amorphous In-Ga-Zn oxide (In:Ga:Zn = 10:1:1), O atom (bonded to 3 In at 2.00 to 2.18 Å), defect-free, quenched sample 1 / r²SCAN (remark: such values missed their lab check; a learned potential made the glass) / quadrupole coupling C_Q of ¹⁷O: 3.79 MHz / field-gradient asymmetry η: 0.16
clean Mo(110), reaction [C4H9S]* + InMe3 → Me* + [C4H9S]InMe2* (InMe3 = trimethylindium) at a full inhibitor layer of butanethiol (bound by BuSH → C4H9S* + ½ H2; 5.9 per nm²), less one molecule per cell,, slab cell with a surface area of 1.54 nm² / optB88-vdW//r²SCAN+rVV10 (remark: not checked against measurements; other bonds change too) / reaction energy (from the separated reactants to the adsorbed products): -0.66 eV